Computed values

We ran PBE0@PBE on N replacing O (N_O) (site 4 of 4) in orthorhombic RbKNb2O6 in Amm2 (8.33% N-doped) and found that its calculated gap between the highest occupied and lowest unoccupied levels is 2.848 eV, its cell spin magnetic moment is 1 Bohr magnetons and its highest spin magnetic moment among all atomic sites is 0.246 Bohr magnetons.
When a neutral missing Cu atom (v_Cu) in orthorhombic CuAl7 in Pmmm (in the aluminum-rich limit, using a cell of 32 atoms) is calculated with DFT-PBEsol, the E_f is 0.74 eV.